compound	space group	case	functional	remark	result
BaHf4Se8	R-3m	-	r2SCAN+rVV10	-	states at the Fermi level 0.32 per eV per atom
La2AsS	R-3m	-	r2SCAN+rVV10	-	permittivity at 633 nm (ε1) 5.5; permittivity at 633 nm (ε2) 1.3
Cu2CdSiTeS3	Cm	-	r2SCAN	-	bulk over shear modulus 2.56; longitudinal sound speed 4.74 km/s; transverse sound speed 2.40 km/s; mean sound speed 2.69 km/s; Debye temperature 290 K; minimum lattice thermal conductivity 0.70 W/(m K)
NiCoTe4	C2/m	-	r2SCAN+rVV10	-	unscreened plasma energy of free electrons 4.13 eV; least unscreened plasma energy over polarisations 3.06 eV; lowest plasmon 18.54 eV; plasmonic quality −ε1/ε2 at 633 nm 0.16; sunlight absorbed by an opaque piece 42 %; daylight through a 10 nm film 24 %
CeBr8	C2/c	-	r2SCAN+rVV10	-	volume 35 Å³ per atom
HoGa6	P4/nbm	-	r2SCAN	-	interband ε2 (0.5 eV) 40; interband ε2 (0.75 eV) 41; interband ε2 (1 eV) 39; interband ε2 (1.25 eV) 44; interband ε2 (1.5 eV) 48; interband ε2 (2 eV) 37
Ag3WBr2Cl6	C2/m	-	r2SCAN+U+rVV10	-	calculated whole band gap of the insulating spin 2.02 eV
NbRu2Cu	P4/mmm	-	r2SCAN	-	interband ε2 (3 eV) 28; interband ε2 (5 eV) 10
SrLaCuTe2S	Cmcm	-	r2SCAN+rVV10	-	field gradient Vzz (Te) 16.7 ×10²¹ V/m²; field gradient's asymmetry (Te) 0.52; field gradient Vzz (S) 6.93 ×10²¹ V/m²; field gradient's asymmetry (S) 0.65; quadrupole coupling size (S) 11.6 MHz; highest NQR line (S) 6.21 MHz
MnRuP	P21/c	-	r2SCAN	-	mean Bader charge (Mn) 0.70 e; mean Bader charge (Ru) -0.02 e; mean Bader charge (P) -0.68 e
SrAl2H2	P-3m1	-	r2SCAN	-	interband ε2 (3 eV) 15; interband ε2 (5 eV) 5.8
K2Cu3CoF12	P-1	-	r2SCAN+U	-	other spins edge below the valence band top 0.50 eV; other spins edge above the conduction band bottom 0.81 eV
C16H17ClO2Sn	Cc	-	r2SCAN+rVV10	-	elastic constant (C11) 13.3 GPa; elastic constant (C12) 9.5 GPa; elastic constant (C13) 8.3 GPa; elastic constant (C22) 17.6 GPa; elastic constant (C23) 8.9 GPa; elastic constant (C33) 21.9 GPa
C28H24Cd2N6O12	P-1	-	r2SCAN+rVV10 shifted to the HSE06 gap	-	refractive index at long wavelengths 1.85; electronic permittivity 3.41; refractive index at 589 nm 1.92; birefringence at long wavelengths 0.516; birefringence at 589 nm 0.615; Abbe number 15
Zr8Sn4CN3	P-3m1	-	r2SCAN	metallic, and in good metals electrons carry most of the heat	electronic thermal conductivity by Wiedemann Franz at 300 K 34 W/(m K); bulk over shear modulus 1.82; longitudinal sound speed 5.81 km/s; transverse sound speed 3.28 km/s; mean sound speed 3.64 km/s; Debye temperature 418 K; minimum lattice thermal conductivity 1.0 W/(m K)
Nb3PtC	Cmcm	-	r2SCAN	-	elastic constant (C11) 308 GPa; elastic constant (C12) 195 GPa; elastic constant (C13) 184 GPa; elastic constant (C22) 313 GPa; elastic constant (C23) 162 GPa; elastic constant (C33) 411 GPa
K2PdS8O26	P-1	-	r2SCAN	-	electrons per atom (filled shells, O 2p) 4.7; band centre from the valence band top (filled shells, O 2p) -4.01 eV
ScHf3Pt4	Pm	-	r2SCAN	-	mean interband ε2 from 800 to 2500 nm 31
Ti6CO2	Pnnm	-	r2SCAN	-	mean Bader charge (Ti) 0.85 e; mean Bader charge (C) -2.17 e; mean Bader charge (O) -1.48 e
Ta3FeRu4	Pmmm	99Ru Mössbauer spectrum	r2SCAN	-	mean isomer shift against Ru metal -0.06 mm/s
Ta2Ge	Pnma	-	r2SCAN	-	plasma frequency 3.29 eV; rms Fermi velocity 4.65 ×10⁵ m/s; resistivity times mean free path 22.5 ×10⁻¹⁶ Ω m²; lowest plasma frequency 2.64 eV; highest plasma frequency 3.62 eV; resistivity times mean free path along best axis 19.2 ×10⁻¹⁶ Ω m²
CaH2P2O7	C2/c	-	r2SCAN	-	shear modulus 27.6 GPa; Young's modulus 70.0 GPa; Poisson ratio 0.27; density 2.50 g/cm³; hydrostatic bulk modulus 47.4 GPa; universal anisotropy index 2.2
BaCa2Zn2	Cmmm	-	r2SCAN	-	mean Bader basin volume (Ba) 43.0 Å³; mean Bader basin volume (Ca) 25.5 Å³; mean Bader basin volume (Zn) 36.8 Å³
Er2Ni2Al	Immm	-	r2SCAN	-	elastic constant (C44) 24.3 GPa; elastic constant (C55) 38.8 GPa; elastic constant (C66) 60.8 GPa